Simulation summary

Formula	Space group	Functional	Result
La2Rh3PdGa4	P-4m2	DFT (r2SCAN)	Pd 4d electron count per atom (filled states) 9.2; centroid of the occupied Pd 4d PDOS (E$_F$ = 0) -3.71 eV; Ga 4s electron count per atom (filled states) 1.1; centroid of the occupied Ga 4s PDOS (E$_F$ = 0) -6.82 eV; Ga 4p electron count per atom (filled states) 2.0; centroid of the occupied Ga 4p PDOS (E$_F$ = 0) -2.94 eV
tetragonal CoRhSn$_4$	#140	DFT (r2SCAN)	Co 3d electron count per atom (filled states) 7.9; centroid of the occupied Co 3d PDOS (E$_F$ = 0) -2.21 eV; Rh 4d electron count per atom (filled states) 8.5; centroid of the occupied Rh 4d PDOS (E$_F$ = 0) -3.19 eV; Sn 5s electron count per atom (filled states) 1.4; centroid of the occupied Sn 5s PDOS (E$_F$ = 0) -7.69 eV
MgPtAuIn	F-43m	DFT (r2SCAN)	In 5p electron count per atom (filled states) 2.7; centroid of the occupied In 5p PDOS (E$_F$ = 0) -3.98 eV
tetragonal Hf$_2$FeCoPt$_2$Al$_2$	#115	DFT (r2SCAN)	Pt 5d electron count per atom (filled states) 8.8; centroid of the occupied Pt 5d PDOS (E$_F$ = 0) -4.68 eV; Al 3p electron count per atom (filled states) 2.5; centroid of the occupied Al 3p PDOS (E$_F$ = 0) -3.81 eV
hannayite ((NH$_4$)$_2$Mg$_3$(HPO$_4$)$_4$·8H$_2$O)	-	r²SCAN+rVV10	N 2p electron count per atom (filled states) 4.2; centroid of the occupied N 2p PDOS (E$_{VBM}$ = 0) -6.68 eV; H 1s electron count per atom (filled states) 0.4; centroid of the occupied H 1s PDOS (E$_{VBM}$ = 0) -6.76 eV; P 3p electron count per atom (filled states) 1.1; centroid of the occupied P 3p PDOS (E$_{VBM}$ = 0) -4.69 eV
orthorhombic Ba$_2$HoInSe$_5$	#36	r²SCAN+rVV10	Ba 5p electron count per atom (filled states) 6.0; centroid of the occupied Ba 5p PDOS (E$_{VBM}$ = 0) -12.17 eV; Ho 5d electron count per atom (filled states) 1.8; In 5s electron count per atom (filled states) 1.0; centroid of the occupied In 5s PDOS (E$_{VBM}$ = 0) -5.94 eV; In 5p electron count per atom (filled states) 1.6
FrGdO2	P63/mmc	DFT (r2SCAN)	Gd 5d electron count per atom (filled states) 1.2; centroid of the occupied Gd 5d PDOS (E$_{VBM}$ = 0) -1.75 eV; Gd 4f electron count per atom (filled states) 7.1; centroid of the occupied Gd 4f PDOS (E$_{VBM}$ = 0) -2.35 eV; O 2p electron count per atom (filled states) 5.0; centroid of the occupied O 2p PDOS (E$_{VBM}$ = 0) -1.25 eV
monoclinic Hf$_2$ZrNi$_4$As$_4$	#6	DFT (r2SCAN)	Hf 5d electron count per atom (filled states) 3.2; centroid of the occupied Hf 5d PDOS (E$_F$ = 0) -3.33 eV; Zr 4d electron count per atom (filled states) 3.2; centroid of the occupied Zr 4d PDOS (E$_F$ = 0) -3.09 eV; Ni 3d electron count per atom (filled states) 8.9; centroid of the occupied Ni 3d PDOS (E$_F$ = 0) -2.30 eV